Compound & Space group & Case & Functional & Remark & Substitution energy [eV] \\
\hline
Ge$_7$S$_2$Se$_4$Te & R3m, no. 160 & substitutional As on the Te site, 1 in every 4 substituted & DFT-PBEsol & doubtful: it relaxed to a cell whose proportions differ from the given one's by over 8% & 0.30 \\
PbHfO$_3$ & R3c, no. 161 & substitutional Ag on the Pb site, 1 in every 6 substituted & vdW-DF-cx & doubtful: it includes the strain energy of another functional's geometry & 3.32 \\
Ag2S & Cmcm & Hg substituting for Ag (6-fold site), 1 in 16 & MACE-MPA-0 (machine-learned potential) & - & 0.48 \\
SrMgH$_4$ & Cmc2$_1$, no. 36 & substitutional La on the Sr site, 1 in every 8 substituted & DFT-HSE06 & - & 0.57 \\
Li3NbO4 & I-43m & Y substituting for Nb, 1 in 4 & DFT-r2SCAN & - & 5.01 \\
TiTaSi & P31m & Sb substituting for Si (6-fold site), 1 in 9 & DFT-r2SCAN & - & 2.12 \\
CuAlTe2 & I-42d & Re substituting for Al, 1 in 8 & DFT-PBEsol & - & 3.93 \\
Zr$_3$AgZn$_2$ & P4/mmm, no. 123 & substitutional vanadium on the Zr site (13-fold site), 1 in every 12 substituted & DFT-HSE06 & doubtful: the cells may be in different spin or electronic states, so their differences needn't come from the stated change & 0.41 \\
Y$_6$UO$_{12}$ & R$\bar{3}$, no. 148 & substitutional S on the O site (4-fold site), 1 in every 24 substituted & DFT-PBEsol & - & 4.15 \\
ScTaRuIr & F$\bar{4}$3m, no. 216 & substitutional Hf on the Ta site, 1 in every 8 substituted & PET-OMAD-S (machine-learned potential) & - & -1.17 \\
MnCo$_2$Al & P4/mmm, no. 123 & substitutional Si on the Al site, 1 in every 8 substituted & SevenNet-l3i5 (machine-learned potential) & - & -0.15 \\
Ni3Sn-type Ti$_3$In & - & substitutional Sn on the In site, 1 in every 6 substituted & r²SCAN+SOC & - & -0.63 \\
Mg$_5$ZnGa$_6$ & Immm, no. 71 & substitutional In on the Mg site (site 1 of 3), 1 in every 15 substituted & SevenNet-l3i5 (machine-learned potential) & - & 0.43 \\
Ta$_2$Mo$_2$CN & P$\bar{3}$m1, no. 164 & substitutional B on the C site, 1 in every 4 substituted & DFT-HSE06 & - & 0.30 \\
InGa5P2As4 & Pmm2 & Cd substituting for Ga (site 1 of 5), 1 in 10 & DFT-PBEsol & - & 1.20 \\
Ga$_3$Al$_4$P$_2$As$_5$ & I$\bar{4}$m2, no. 119 & substitutional Si on the Al site (next to 2 As and 2 P), 1 in every 8 substituted & DFT-HSE06 & doubtful: it includes the strain energy of another functional's geometry & 2.19 \\